Crystal, Space group, Method, DFT-RPBE adsorption energy E_ad of molecularly adsorbed CH4 [eV]
(110)-oriented tetragonal Ir2VO6 surface, P4_2/mnm, RPBE, -0.09